Computed values

Compound; Symmetry; System; Functional; Result
Ru; P63/mmc; (10-11) cleavage, cut across the 1.71 Å interlayer gap; r2SCAN; "traction at a rigid opening displacement of 0.15 Å 26.2 GPa; traction at a rigid opening displacement of 0.3 Å 40.0 GPa; traction at a rigid opening displacement of 0.45 Å 45.3 GPa; traction at a rigid opening displacement of 0.52 Å 45.8 GPa; traction at a rigid opening displacement of 0.6 Å 45.4 GPa; traction at a rigid opening displacement of 0.8 Å 41.6 GPa"
an isolated pair of neutral Ti and Lu atoms; -; lowest electronic state found, spin-unrestricted; scalar-relativistic r2SCAN; "expectation value of S² at a separation of 1.3 Å 3.77; expectation value of S² at a separation of 1.4 Å 3.78; expectation value of S² at a separation of 1.5 Å 0.77; expectation value of S² at a separation of 1.6 Å 0.77; expectation value of S² at a separation of 1.8 Å 8.79; expectation value of S² at a separation of 2 Å 8.89"